Simulation summary

A surface Ti atom (bonded to 7 Si, and to Cl and 2 Si of the adsorbate; 0.1 Å above the adsorbate-free surface's top heavy atom) beside reacted Si2Cl6 (split into Cl2Si2 (on Si and Ti), 3 × Cl (on Ti) and Cl (on Si and Ti)) on clean (001) face of TiSi₂ in the C54 structure (0.64 nm⁻² coverage) was studied in RPBE ΔSCF on r²SCAN+rVV10 geometries (remark: its lab check passed, but had no case like this; the thin slab distorts; the surface is metastable, as it has a lower form; its calibration, in a metal, may not carry over; other products may be lower), where its Ti 2p3/2 core-level binding energy relative to EF (calibrated against one experimental peak) equals 454.00 eV.

Within PBEsol ΔSCF on r²SCAN+rVV10 geometries, a surface Ti atom (bonded to 5 N, and to N of the adsorbate; 0.1 Å above the adsorbate-free surface's top heavy atom) beside the adsorbed product of the step HfCp(NMe2)3 → Hf(C5H5)(NMe2)2* + NMe2* on bare TiN(100) (coverage 0.86 per nm²) (remark: its lab check passed, but had no case like this; the program warned about the relaxation's electronic state; its calibration, in a metal, may not carry over; the product may have lower forms) is found to have a Ti 2p3/2 core-level binding energy relative to EF (calibrated against one experimental peak) of 455.14 eV.